DFT results

We ran DFT (r2SCAN) on Ca2Ir2Si2C (space group C2/m, monoclinic) and found that its shear modulus of elasticity is 64.2 GPa, its elastic modulus (E) is 162 GPa, its lateral contraction ratio ν is 0.26, its mass density is 7.34 g/cc, its K is 111 GPa and its AU is 0.25. We ran DFT (r2SCAN) on MgZnSi (space group F-43m, cubic) and found that its CIE 1976 lightness is 79, its color coordinate a* is 3, its CIELAB b* is -4 and its CIELAB chroma is 5. We ran r2SCAN+rVV10 on Pu2PCl2 (space group R-3m, rhombohedral) and found that its Pu–P nearest-neighbor distance is 2.84 angstrom and its Pu–Cl nearest-neighbor distance is 2.85 angstrom. We ran DFT (r2SCAN) on Mg2Ag6Ga3 (space group P-1) and found that its ⟨q_Bader⟩(Mg) is 1.56 e, its ⟨q_Bader⟩(Ag) is -0.51 e and its ⟨q_Bader⟩(Ga) is -0.01 e. We ran r2SCAN with spin–orbit coupling on InVO4 (space group Pnc2, orthorhombic) and found that its spin splitting of the valence band is 9 meV and its spin splitting ΔCB is 0.00 meV. We ran DFT (r2SCAN) on Sc2PtAg (space group Fm-3m, cubic) and found that its unscreened intraband plasma energy is 5.26 eV, its position of the lowest plasmon resonance is 11.94 eV, its localised surface plasmon Q factor (−ε1/ε2) for 633 nm light is 0.39, its opaque-surface solar absorptance α_sol is 41 %, its luminous transmittance of a 10 nm thick film is 58 % and its mean interband ε″ (800–2500 nm) is 29. We ran DFT (r2SCAN) on LaVSn (space group P4/nmm, tetragonal) and found that its density of electronic states at εF is 0.25 per eV per atom. When Fr2TlCuBr6 (space group Fm-3m, cubic) is calculated with r2SCAN+rVV10, the optical absorption per unit volume of a small spherical particle in water between 400 and 700 nm is 10 μm²/μm³ and the optical absorption per unit volume of a small spherical particle in water between 700 and 1350 nm is 22 μm²/μm³. When Cs3PaPu2Te6 (space group C2/m, monoclinic) is calculated with r2SCAN+rVV10, the Cs 5p orbital occupancy per atom is 6.0, the cesium 5p band centre (filled states only, Fermi level at zero) is -9.97 eV, the Pa 6d orbital occupancy per atom is 2.4, the Pa 5f orbital occupancy per atom is 1.8, the protactinium 5f band centre (filled states only, Fermi level at zero) is -1.11 eV and the Pu 6d orbital occupancy per atom is 1.9. We ran DFT (r2SCAN) on GdRuC2 (space group Cmcm) and found that its Gd 5d orbital occupancy per atom is 1.9, its gadolinium 5d band centre (filled states only, Fermi level at zero) is -3.27 eV, its Gd 4f orbital occupancy per atom is 7.1, its gadolinium 4f band centre (filled states only, Fermi level at zero) is -4.83 eV, its Ru 4d orbital occupancy per atom is 7.0 and its ruthenium 4d band centre (filled states only, Fermi level at zero) is -2.73 eV. We ran r2SCAN shifted to the HSE06 gap on Zr2OsPtSb2 (space group I-42d, tetragonal) and found that its long-wavelength index of refraction is 3.89, its ion-clamped dielectric constant is 15.1, its refractive index n (λ = 589 nm) is 4.97, its optical anisotropy Δn in the long-wavelength limit is 0.002, its birefringence at a wavelength of 589 nm is 0.056 and its threshold energy for direct absorption of 1 per micrometer is 2.14 eV. When Rb3AgNp2O9 (space group P-3m1, trigonal) is calculated with DFT (r2SCAN), the ⟨q_Bader⟩(Rb) is 0.87 e, the ⟨q_Bader⟩(Ag) is 0.81 e, the ⟨q_Bader⟩(Np) is 2.87 e and the ⟨q_Bader⟩(O) is -1.02 e.